MoRu<sub>6</sub>Sc<sub>5</sub> (Immm, #71) was studied in r²SCAN, where its formation energy per atom equals -0.5 eV/atom.
Ru<sub>2</sub>Sc (Fd-3m, #227) was studied in r²SCAN, where its formation energy per atom equals -0.4 eV/atom.
Within r²SCAN, ZrCuGa (P-6m2) is found to have a formation energy per atom of -0.5 eV/atom.
Within r²SCAN, BiSn<sub>3</sub>Ti<sub>12</sub> (Pmmm, #47) is found to have a formation energy per atom of -0.3 eV/atom.
LaScY<sub>14</sub> (P4/mmm, #123) was studied in r²SCAN, where its formation energy per atom equals 0.1 eV/atom.
NaO<sub>3</sub>P (Pnma, #62) was studied in r²SCAN, where its formation energy per atom equals -2.4 eV/atom. As measured, it has a formation enthalpy of -873 kcal/mol for (NaPO3)3, or -2.52 eV/atom (298 K).
CoRuW (Ima2, #46) was studied in r²SCAN, where its formation energy per atom equals 0.1 eV/atom.
Within r2SCAN+rVV10, CuScSe<sub>3</sub>Tl (P2<sub>1</sub>/m, #11) is found to have a formation energy per atom of -1.0 eV/atom.
Within r²SCAN, Zr3Co2IrGa3 (P-62m) is found to have a formation energy per atom of -0.6 eV/atom.
Ge<sub>3</sub>OTi<sub>5</sub> (P6<sub>3</sub>/mcm, #193) was studied in r²SCAN, where its formation energy per atom equals -1.3 eV/atom.
As<sub>4</sub>Eu<sub>3</sub>Ge<sub>2</sub> (P2<sub>1</sub>/c, #14) was studied in r2SCAN+rVV10, where its formation energy per atom equals -1.0 eV/atom.
Within r²SCAN, Ru<sub>2</sub>Zr (Fd-3m, #227) is found to have a formation energy per atom of -0.4 eV/atom.
Cu<sub>4</sub>NbRh (F-43m, #216) was studied in r²SCAN, where its formation energy per atom equals -0.1 eV/atom.
Within r²SCAN, BCuSe<sub>2</sub> (C2/m, #12) is found to have a formation energy per atom of -0.1 eV/atom.
BaAgCoF6 (P1) was studied in r2SCAN+U, where its formation energy per atom equals -2.6 eV/atom.
Cl<sub>6</sub>InPuSr (P-31c, #163) was studied in r2SCAN+U, where its formation energy per atom equals -2.2 eV/atom.
Within r2SCAN+U+rVV10, Cl<sub>4</sub>CoCsRb (P2<sub>1</sub>/m, #11) is found to have a formation energy per atom of -1.8 eV/atom.
Within r²SCAN, Cs<sub>2</sub>F<sub>6</sub>NaNd (Fm-3m, #225) is found to have a formation energy per atom of -3.5 eV/atom.
O<sub>4</sub>PuTh (R-3m, #166) was studied in r2SCAN+U, where its formation energy per atom equals -3.9 eV/atom.
Y2CuGe4O12 (P-1) was studied in r2SCAN+U, where its formation energy per atom equals -2.4 eV/atom.
Within r²SCAN, CeS<sub>6</sub>Y<sub>3</sub> (P2<sub>1</sub>/m, #11) is found to have a formation energy per atom of -2.4 eV/atom.
Within r²SCAN, Hf3Cu2Ge3 (Cmcm) is found to have a formation energy per atom of -0.6 eV/atom.
MnTiV<sub>4</sub> (C2/m, #12) was studied in r²SCAN, where its formation energy per atom equals 0.0 eV/atom.
InSnSr (P6<sub>3</sub>/mmc, #194) was studied in r²SCAN, where its formation energy per atom equals -0.6 eV/atom.
Within r²SCAN, Mg<sub>2</sub>RuSc (Immm, #71) is found to have a formation energy per atom of -0.2 eV/atom.
AlB<sub>8</sub>Hf<sub>2</sub>Ta (P6/mmm, #191) was studied in r²SCAN, where its formation energy per atom equals -0.7 eV/atom.
Ce<sub>2</sub>Se<sub>6</sub>Tl<sub>3</sub>Zr (C2/m, #12) was studied in r2SCAN+rVV10, where its formation energy per atom equals -1.4 eV/atom.
Pt6CuZn5 (Immm) was studied in r²SCAN, where its formation energy per atom equals -0.6 eV/atom.
Cu6Au2Ge (P2/m) was studied in r²SCAN, where its formation energy per atom equals 0.1 eV/atom.
Within r²SCAN, Ru<sub>5</sub>Y<sub>6</sub>Zn (Cmmm, #65) is found to have a formation energy per atom of -0.3 eV/atom.
Cu3(P2O7)2 (P-1) was studied in r²SCAN, where its formation energy per atom equals -1.7 eV/atom.
Within r²SCAN, Hf<sub>2</sub>K<sub>2</sub>O<sub>5</sub> (Pnna, #52) is found to have a formation energy per atom of -3.1 eV/atom.